Simulation summary

BaSnO2 in Pmmn | PBEsol | mean electronic relative permittivity: 4.965 | long-wavelength refractive index (mean over directions): 2.228
RbAgH2Br4 in I222 | HLE16 | mean electronic relative permittivity: 2.429 | long-wavelength refractive index (mean over directions): 1.558
Y4SeS7 in P1 | PBEsol | mean electronic relative permittivity: 7.483 | long-wavelength refractive index (mean over directions): 2.735
SrV2O6 in C2/m | AK13 | mean electronic relative permittivity: 4.603 | long-wavelength refractive index (mean over directions): 2.146
Sc2CdS4 in Fd-3m | PBEsol (remark: doubtful) | mean electronic relative permittivity: 7.677 | long-wavelength refractive index (mean over directions): 2.771
ordered NaBr0.5Cl0.5 in P4/mmm | PBEsol | mean electronic relative permittivity: 2.747 | long-wavelength refractive index (mean over directions): 1.657 | birefringence (extraordinary less ordinary index): -0.004
thortveitite-type In2Si2O7 | PBEsol | mean electronic relative permittivity: 3.469 | long-wavelength refractive index (mean over directions): 1.863
MgCdSeTe in I212121 | SOGGA (remark: doubtful) | mean electronic relative permittivity: 6.572 | long-wavelength refractive index (mean over directions): 2.563
In2AlGa3P4As2 in C2 | PBEsol (remark: doubtful) | mean electronic relative permittivity: 11.46 | long-wavelength refractive index (mean over directions): 3.385
Al2InB3P3Sb3 in P31m | PBEsol (remark: doubtful) | mean electronic relative permittivity: 11.29 | long-wavelength refractive index (mean over directions): 3.361
BaHCl2 in P2/m | PBEsol | mean electronic relative permittivity: 3.156 | long-wavelength refractive index (mean over directions): 1.777
SrGeF6 in Fm-3m | N12 | mean electronic relative permittivity: 1.773 | long-wavelength refractive index (mean over directions): 1.331 | birefringence (extraordinary less ordinary index): 0.000
TlCdF2Br in P4mm | EV93 | mean electronic relative permittivity: 3.273 | long-wavelength refractive index (mean over directions): 1.809 | birefringence (extraordinary less ordinary index): 0.004
Sr2WO5 in C2 | PBEsol | mean electronic relative permittivity: 3.454 | long-wavelength refractive index (mean over directions): 1.859
Cu2CoIrS4 in Pm | PBEsol (remark: doubtful) | mean electronic relative permittivity: 18.59 | long-wavelength refractive index (mean over directions): 4.312
Pb3ZnSTe3 in Amm2 | PBEsol (remark: doubtful) | mean electronic relative permittivity: 17.91 | long-wavelength refractive index (mean over directions): 4.232
KBiSeTe in R3m | GAM (remark: doubtful) | mean electronic relative permittivity: 10.29 | long-wavelength refractive index (mean over directions): 3.207
Cs2K4I5Br in Amm2 | PBEsol | mean electronic relative permittivity: 2.858 | long-wavelength refractive index (mean over directions): 1.691
K2HfZrO6 in Cm | PBEsol | mean electronic relative permittivity: 3.879 | long-wavelength refractive index (mean over directions): 1.969
HgZn4S4Se in Imm2 | PBEsol (remark: doubtful) | mean electronic relative permittivity: 7.234 | long-wavelength refractive index (mean over directions): 2.690
ordered Ga0.4Al0.6N in Imm2 | PBEsol | mean electronic relative permittivity: 5.060 | long-wavelength refractive index (mean over directions): 2.249
ordered KI0.5Cl0.5 in P4/mmm | PBEsol | mean electronic relative permittivity: 2.646 | long-wavelength refractive index (mean over directions): 1.627 | birefringence (extraordinary less ordinary index): -0.013
ordered Li2Te0.25S0.75 in Pm-3m | LDA | mean electronic relative permittivity: 4.299 | long-wavelength refractive index (mean over directions): 2.074 | birefringence (extraordinary less ordinary index): 0.000
Ca3Y3AsP2S3 in Cm | PBEsol (remark: doubtful) | mean electronic relative permittivity: 10.02 | long-wavelength refractive index (mean over directions): 3.165
GaSi2GeC3N in Pm | PBEsol | mean electronic relative permittivity: 7.036 | long-wavelength refractive index (mean over directions): 2.653
CdHgMg4S4Se2 in Pm | PBEsol (remark: doubtful) | mean electronic relative permittivity: 5.666 | long-wavelength refractive index (mean over directions): 2.380
NaGeP in P6_3mc | LDA (remark: doubtful) | mean electronic relative permittivity: 10.88 | long-wavelength refractive index (mean over directions): 3.299
KAg3ZrSe3S in R3m | PBEsol | mean electronic relative permittivity: 5.611 | long-wavelength refractive index (mean over directions): 2.369
ordered Cd0.5Zn0.5SiAs2 in I-4 | HLE16 (remark: doubtful) | mean electronic relative permittivity: 10.22 | long-wavelength refractive index (mean over directions): 3.197
ordered Al0.75In0.25O in Amm2 | SG4 | mean electronic relative permittivity: 4.659 | long-wavelength refractive index (mean over directions): 2.158
MgZnGeO4 in Imma | PBEsol | mean electronic relative permittivity: 3.987 | long-wavelength refractive index (mean over directions): 1.997
LiAgGa2S4 in I-4 | AK13 | mean electronic relative permittivity: 4.621 | long-wavelength refractive index (mean over directions): 2.150